Computed values

With r2SCAN, we obtain for a Zn atom (with a share of the trapped electrons; neighbours O at 1.95, 1.97 and 2.01 Å; nearest metal Ga at 2.56 Å; 1.66 Å from the defect) at an O vacancy (charge 0; the missing O was bonded to 1 In, 1 Ga and 2 Zn; nearest metals Zn at 1.7 Å, Zn at 1.7 Å, Ga at 1.7 Å, In at 2.4 Å and In at 3.4 Å) in a-InGaZnO4 cooled at a rate of 270 × 10¹² K/s (remark: not checked against measurements; a learned potential made the glass; includes a lasting rearrangement of the glass; with the core hole its sign may differ) a Zn 1s binding energy shift in the initial-state approximation, relative to the Zn mean in the pristine film of 0.38 eV and an initial-state Zn 1s core-level binding energy shift relative to the same atom in the defect-free structure of 0.05 eV.